Formula, Space group, Case, Theory, Average DOS within approximately ±0.4 eV of the Fermi level [states/eV per atom]
ZrNiSi, Pnma, "neutral Zr-on-Ni antisite, 24-atom cell", DFT-r2SCAN, 0.528
Al12Mn, Im-3, "iron dopant on a manganese site, 1 in every 4 substituted", DFT-r2SCAN, 0.274
Sc5SiTe4, I4/m, "aluminum dopant on a silicon site, 1 in every 4 substituted", DFT-HSE06, 0.409
Nb3S4, P63/m, "V substituting for Nb, 1 in 12", DFT-r2SCAN, 0.425